[r²SCAN on r²SCAN+rVV10 geometries] amorphous HfO2 with 6.7 F per nm², surface Hf atom (bonded to 6 O, and to Cl of the adsorbate; 3.9 Å below the adsorbate-free surface's top heavy atom) beside intact adsorbed ZrCl4, coverage 0.84 per nm² (remark: one small patch, and a learned potential made the glass; the surface is metastable, as it has a lower form; a bond of the surface opens): Bader charge of Hf (ground state) = 2.63 e, Bader charge of Hf (with the core hole, counting its charge) = 2.75 e
[r2SCAN] β-Ga2O3 (C2/m), C on O's site next to Hf on Ga's site, charge -1, on the Ga site with 6 O at 1.94 to 2.08 Å and the O site with 4 Ga at 1.87 to 2.08 Å, atom: Hf with 5 O at 2.00 to 2.25 Å and 1 C at 2.10 Å, part of the defect: Bader charge of Hf (ground state) = 2.52 e
[r²SCAN on r²SCAN+rVV10 geometries] hydroxyl-covered wurtzite-type ZnO(0001) bearing 5.6 bridge-bonded OH groups per square nanometer, Hf atom (bonded to 3 N and C, and to 2 O of the surface) of intact adsorbed HfCp(NMe2)3, coverage 0.92 × 10¹⁴ cm⁻² (remark: the slab has an unscreened polarization field; partly dissociated, with a bond stretched by over 18%; a bond of the surface opens): Bader charge of Hf (ground state) = 2.48 e, Bader charge of Hf (with the core hole, counting its charge) = 2.47 e, adsorbate's gain of Bader electrons with the core hole (which overstates the charge transfer) = 0.27